Computed values

ordered Mg0.5Cd0.5S0.5Se0.5(11-20) surface (space group P3m1, No. 156), 6.3 Å film
functional: DFT-PBEsol
surface energy: 0.46 J/m2

GdCuCd(10-10) surface (space group P-62m, No. 189), 19.2 Å film
functional: DFT-r2SCAN
surface energy: 1.34 J/m2

Co3NiSiGe(100) surface (space group Pmn21, No. 31), 7.4 Å film
functional: MACE-MPA-0 (machine-learned potential)
surface energy: 2.00 J/m2

MgScZr2(110) surface (space group Pmm2, No. 25), 10.3 Å film
functional: DFT-PBEsol
surface energy: 1.43 J/m2

Co2AgSn4(10-11) surface (space group R-3m, No. 166), 10.7 Å film
functional: HISS
remark: doubtful: it includes the strain energy of another functional's geometry
surface energy: 1.07 J/m2

SrMg2As2(11-20) surface (space group P-3m1, No. 164), 8.8 Å film
functional: DFT-r2SCAN
surface energy: 0.86 J/m2

NbRu4CuAl4(010) surface (space group Amm2, No. 38), 8.4 Å film
functional: MACE-MPA-0 (machine-learned potential)
surface energy: 1.92 J/m2

TiNi3Zn2 (space group P-3m1), (10-10) surface, 10.6 Å film
functional: HISS
remark: doubtful: it includes the strain energy of another functional's geometry
surface energy: 2.06 J/m2

TiGa(001) surface (space group I41/amd, No. 141), 9.6 Å film
functional: DFT-r2SCAN
surface energy: 1.50 J/m2

CdZn4Se4Te (space group I-4m2), (100) surface, 8.2 Å film
functional: PBEsol+D3(BJ)
remark: doubtful: it includes the strain energy of another functional's geometry
surface energy: 0.67 J/m2

SrAg4Ge2(100) surface (space group Cmmm, No. 65), 8.8 Å film
functional: DFT-r2SCAN
surface energy: 0.98 J/m2

TiVW(100) surface (space group P4/nmm, No. 129), 7.7 Å film
functional: DFT-HSE06
remark: doubtful: it includes the strain energy of another functional's geometry
surface energy: 2.59 J/m2

Pt2Cu(100) surface (space group Cmcm, No. 63), 7.5 Å film
functional: MEAM (force field)
surface energy: 1.97 J/m2

Zr2PtSi2(100) surface (space group Immm, No. 71), 5.7 Å film
functional: PET-MAD-S 1.6 (machine-learned potential)
surface energy: 2.37 J/m2

La4PdZn(101) surface (space group P4/mcc, No. 124), 7.0 Å film
functional: WC
remark: doubtful: it includes the strain energy of another functional's geometry
surface energy: 1.04 J/m2

Sc6FeSe2(10-10) surface (space group P-62m, No. 189), 19.0 Å film
functional: DFT-HSE06
remark: doubtful: it includes the strain energy of another functional's geometry
surface energy: 0.50 J/m2

Zr6NO2(001) surface (space group Pnnm, No. 58), 14.6 Å film
functional: MACE-MPA-0 (machine-learned potential)
surface energy: 1.53 J/m2

RhNi4 (space group I4/m), (110) surface, 4.0 Å film
functional: DFT (LDA)
remark: doubtful: it includes the strain energy of another functional's geometry
surface energy: 3.41 J/m2

AlSiO3 (space group P-31m), (10-10) surface, 4.1 Å film
functional: SevenNet-l3i5 (machine-learned potential)
surface energy: 1.24 J/m2

Au8Zn2Sn(100) surface (space group C2/m, No. 12), 14.1 Å film
functional: DFT-r2SCAN
surface energy: 0.90 J/m2

Ti2AlO5(001) surface (space group Cmcm, No. 63), 4.8 Å film
functional: DFT (LDA)
remark: doubtful: it includes the strain energy of another functional's geometry
surface energy: 1.85 J/m2

L12 YPd3(111) surface, 9.4 Å film
functional: r²SCAN+SOC
surface energy: 1.51 J/m2

Fe3Al (space group P63/mmc), (10-10) surface, 8.8 Å film
functional: DFT-HSE06
remark: doubtful: it includes the strain energy of another functional's geometry
surface energy: 1.74 J/m2

PtNiGe2 (space group P21/m), (010) surface, 7.2 Å film
functional: DFT-PBEsol
surface energy: 1.55 J/m2